Calculated properties

| Compound | Case | Functional | Remark | Result |
|---|---|---|---|---|
| the reaction Mo(C6H6)2* → Mo(cyclo[CCHCHCHCHCH])(C6H6)* + H* on Mo(110) precovered with 1.7 C6H6 per nm² | 1.75 nm² cell | harmonic transition-state theory on RPBE//rev-vdW-DF2 | any barrier to entering the layer is left out; may be too fast, as any rise to the separated fragments isn't counted | log10 of the reaction probability per collision from the gas (300 °C, if the layer doesn't block it) -14.9 |
| reaction Cu(hfac)2* → Cu(hfac)* + hfac* on Al-terminated θ-CuAl2(001) precovered with 3.8 C2H5 per nm² | 1.83 nm² cell, hfac: hexafluoroacetylacetonate | harmonic transition-state theory on RPBE//rev-vdW-DF2 | the surface itself rearranges; may be too fast, as any rise to the separated fragments isn't counted; further bonds break past the saddle | log10 of the reaction probability per collision from the gas (300 °C, if the layer doesn't block it) -19.4 |
| reaction Rh(acac)(cod)* → Rh(cyclo[CH2CH2CHCHCH2CHCHCH])(acac)* + H* on Rh(111) precovered with 3.8 NH per nm² | 1.57 nm² cell, acac: acetylacetonate, cod: 1,5-cyclooctadiene | harmonic transition-state theory on RPBE//rev-vdW-DF2 | any barrier to entering the layer is left out; may be too fast, as any rise to the separated fragments isn't counted | log10 of the reaction probability per collision from the gas (300 °C, if the layer doesn't block it) -30.1 |
| reaction Ru(C6H6)(chd)* → Ru(chd)* + C6H6* on Ru(0001) precovered with 1.3 chd per nm² | 1.59 nm² cell, chd: 1,3-cyclohexadiene | harmonic transition-state theory on r2SCAN+rVV10//rev-vdW-DF2 | the same calculation in rev-vdW-DF2 missed its lab check on clean surfaces' barriers; the search may have missed a lower arrangement of the layer; the path may rise further; any barrier to entering the layer is left out; only an estimate, as no saddle converged; may be too fast, as any rise to the separated fragments isn't counted | log10 of the reaction probability per collision from the gas (300 °C, if the layer doesn't block it) 0.0 |
| HCHO(ads) → HCO(ads) + H(ads) on Ir(111) at a CH precoverage of 3.9 nm⁻² | lateral cell area: 1.03 nm² | harmonic transition-state theory on optB88-vdW//rev-vdW-DF2 | the same calculation in rev-vdW-DF2 missed its lab check on clean surfaces' barriers; any barrier to entering the layer is left out; the saddle is mainly another motion than the bond's breaking | log10 of the reaction probability per collision from the gas (300 °C, if the layer doesn't block it) -0.1 |
| the reaction SiH2Cl2* → SiH2Cl* + Cl* on Co/Si-terminated CoSi(100) precovered with 20.5 Co per nm² | 1.17 nm² cell | harmonic transition-state theory on r2SCAN+rVV10//rev-vdW-DF2 | the same calculation in rev-vdW-DF2 missed its lab check on clean surfaces' barriers; the energy of spin polarization is rev-vdW-DF2's; the saddle is mainly another motion than the bond's breaking; the slab's lower magnetic state isn't used; further bonds break past the saddle | log10 of the reaction probability per collision from the gas (300 °C) 0.0 |
| the reaction RuO4* → RuO3* + O* on Al-terminated RuAl(100) precovered with 6.5 CH3 per nm² | 1.07 nm² cell | harmonic transition-state theory on optB88-vdW//rev-vdW-DF2 | the same calculation in rev-vdW-DF2 missed its lab check on clean surfaces' barriers; the barrier may be too high, as the path starts above the reactants' lowest state; the saddle has no imaginary mode on a rigid slab; the layer rearranges into a higher form than its reference, and a lower one may exist; may be too fast, as any rise to the separated fragments isn't counted | log10 of the reaction probability per collision from the gas (300 °C, if the layer doesn't block it) 0.0 |